With rev-vdW-DF2, we obtain for iridium (111) substrate carrying an adsorbed layer of atomic aluminum (surface cell area 1.03 nm²) (remark: not checked against measurements) a mean formation energy per adsorbate (13.6 per nm², against Al(s)) of -1.11 eV and a mean formation energy per adsorbate (15.5 per nm², against Al(s)) of -0.99 eV. With rev-vdW-DF2, we obtain for an adlayer of SiH on Si-terminated MnP-type RhSi(011) (axes b < a < c) (1.58 nm² cell) (remark: not checked against measurements; at best metastable in rev-vdW-DF2) a mean formation energy per adsorbate (13.9 per nm², against SiH4(g) and H2(g)) of -0.29 eV. Calculations on an adlayer of Cp on Si-terminated PtSi(011) (axes b < a < c) (1.58 nm² cell) with r2SCAN+rVV10//rev-vdW-DF2 (remark: not checked against measurements) yield a mean formation energy per adsorbate (5.1 per nm², against CH4(g) and H2(g)) of 5.75 eV. Calculations on CH<sub>2</sub>CHCH<sub>2</sub>/IrSi(011), Si-terminated (axes b < a < c) (surface cell area 1.57 nm²) with RPBE//rev-vdW-DF2 (remark: not checked against measurements; at best metastable in rev-vdW-DF2; a forced packing, past saturation) yield a mean formation energy per adsorbate (8.3 per nm², against CH4(g) and H2(g)) of 4.61 eV. With RPBE//rev-vdW-DF2, we obtain for an adlayer of dmap on Ni-terminated δ-Ni2Si(100) (axes b < a < c) (1.05 nm² cell, dmap: 1-dimethylamino-2-propoxide) (remark: not checked against measurements) a mean formation energy per adsorbate (1.0 per nm², against CH4(g), H2O(g), NH3(g) and H2(g)) of 5.15 eV, a mean formation energy per adsorbate (1.9 per nm², against CH4(g), H2O(g), NH3(g) and H2(g)) of 5.63 eV, a mean formation energy per adsorbate (2.9 per nm², against CH4(g), H2O(g), NH3(g) and H2(g)) of 6.00 eV and a mean formation energy per adsorbate (3.8 per nm², against CH4(g), H2O(g), NH3(g) and H2(g)) of 6.40 eV. With optB88-vdW//rev-vdW-DF2, we obtain for CHC on Co(0001) (surface cell area 0.85 nm²) (remark: not checked against measurements; the surface itself rearranges) a mean formation energy per adsorbate (9.4 per nm², against CH4(g) and H2(g)) of 3.32 eV. Calculations on an adlayer of Me-amd on Sc/Si-terminated ScSi(010) (axes c < a < b) (1.16 nm² cell, Me-amd: N,N'-dimethylacetamidinate) with r2SCAN+rVV10//rev-vdW-DF2 (remark: not checked against measurements; a forced packing, past saturation) yield a mean formation energy per adsorbate (4.3 per nm², against CH4(g), NH3(g) and H2(g)) of 3.35 eV. Calculations on an adlayer of SiH on Si-terminated C54-TiSi2(111) (1.36 nm² cell) with r2SCAN+rVV10//rev-vdW-DF2 (remark: not checked against measurements; the surface itself rearranges; lies above a mixture of thinner and denser layers in rev-vdW-DF2) yield a mean formation energy per adsorbate (2.2 per nm², against SiH4(g) and H2(g)) of -0.27 eV. With RPBE//rev-vdW-DF2, we obtain for a layer of adsorbed CH on Si-terminated hexagonal MoSi<sub>2</sub>(10-11) (surface cell area 1.07 nm²) (remark: not checked against measurements; the surface itself rearranges) a mean formation energy per adsorbate (7.5 per nm², against CH4(g) and H2(g)) of 1.54 eV, a mean formation energy per adsorbate (9.4 per nm², against CH4(g) and H2(g)) of 1.67 eV, a mean formation energy per adsorbate (12.2 per nm², against CH4(g) and H2(g)) of 1.90 eV and a mean formation energy per adsorbate (13.1 per nm², against CH4(g) and H2(g)) of 1.97 eV. Calculations on an adlayer of NH on Si-terminated ZrSi2(021) (axes c < a < b) (0.92 nm² cell) with RPBE//rev-vdW-DF2 (remark: not checked against measurements; the surface itself rearranges; at best metastable in rev-vdW-DF2) yield a mean formation energy per adsorbate (18.6 per nm², against NH3(g) and H2(g)) of 0.38 eV. With optB88-vdW//rev-vdW-DF2, we obtain for NH<sub>2</sub> overlayer on RhAl(110) with both Al and Rh exposed (surface cell area 1.01 nm²) (remark: not checked against measurements; the surface itself rearranges; at best metastable in rev-vdW-DF2; a forced packing, past saturation) a mean formation energy per adsorbate (15.8 per nm², against NH3(g) and H2(g)) of 0.31 eV. With optB88-vdW//rev-vdW-DF2, we obtain for SiF on Rh(111) (surface cell area 1.01 nm²) (remark: at best metastable in rev-vdW-DF2; lies above a mixture of thinner and denser layers in rev-vdW-DF2) a mean formation energy per adsorbate (13.9 per nm², against HF(g), SiH4(g) and H2(g)) of -1.98 eV. With optB88-vdW//rev-vdW-DF2, we obtain for an adlayer of HCOO on Mo(110) (1.12 nm² cell) a mean formation energy per adsorbate (0.9 per nm², against H2O(g), CH4(g) and H2(g)) of -0.26 eV, a mean formation energy per adsorbate (2.7 per nm², against H2O(g), CH4(g) and H2(g)) of -0.29 eV, a mean formation energy per adsorbate (3.6 per nm², against H2O(g), CH4(g) and H2(g)) of -0.29 eV, a mean formation energy per adsorbate (7.1 per nm², against H2O(g), CH4(g) and H2(g)) of -0.31 eV, a mean formation energy per adsorbate (8.0 per nm², against H2O(g), CH4(g) and H2(g)) of 0.01 eV and a mean formation energy per adsorbate (10.7 per nm², against H2O(g), CH4(g) and H2(g)) of 0.75 eV. With r2SCAN+rVV10//rev-vdW-DF2, we obtain for an adlayer of NH2 on Al/Sc-terminated Al3Sc(111) (1.16 nm² cell) (remark: not checked against measurements) a mean formation energy per adsorbate (0.9 per nm², against NH3(g) and H2(g)) of -1.10 eV, a mean formation energy per adsorbate (3.4 per nm², against NH3(g) and H2(g)) of -1.10 eV, a mean formation energy per adsorbate (5.2 per nm², against NH3(g) and H2(g)) of -1.02 eV, a mean formation energy per adsorbate (6.9 per nm², against NH3(g) and H2(g)) of -0.98 eV, a mean formation energy per adsorbate (8.6 per nm², against NH3(g) and H2(g)) of -0.94 eV and a mean formation energy per adsorbate (10.3 per nm², against NH3(g) and H2(g)) of -0.92 eV. Calculations on an adlayer of SiH3 on Ru(0001) (1.02 nm² cell) with rev-vdW-DF2 yield a mean formation energy per adsorbate (1.0 per nm², against SiH4(g) and H2(g)) of -2.60 eV, a mean formation energy per adsorbate (5.9 per nm², against SiH4(g) and H2(g)) of -2.33 eV and a mean formation energy per adsorbate (6.9 per nm², against SiH4(g) and H2(g)) of -2.07 eV. Calculations on an adlayer of NH on Ni(111) (0.85 nm² cell) with RPBE//rev-vdW-DF2 (remark: not checked against measurements) yield a mean formation energy per adsorbate (1.2 per nm², against NH3(g) and H2(g)) of 0.28 eV, a mean formation energy per adsorbate (4.7 per nm², against NH3(g) and H2(g)) of 0.34 eV, a mean formation energy per adsorbate (7.1 per nm², against NH3(g) and H2(g)) of 0.56 eV and a mean formation energy per adsorbate (9.4 per nm², against NH3(g) and H2(g)) of 0.66 eV.